Calculated properties

Crystal & Space group & Theory & Electron transport relaxation time τ$_{tr}$ at 300 K (Drude model, r2SCAN, incl. any SOC correction) [fs] & Ratio of the largest to the smallest principal resistivity & Phonon-limited electrical resistivity at 300 K in the lowest-resistivity direction [μΩ-cm] \\
\hline
ordered Zr$_{0.5}$Ti$_{0.5}$Te$_{2}$ & P2/m, no. 10 & the Boltzmann equation for a metal (on r2SCAN's electron-phonon coupling, with PBEsol's spin-orbit correction) & 8.9 & 7.73 & 129.09 \\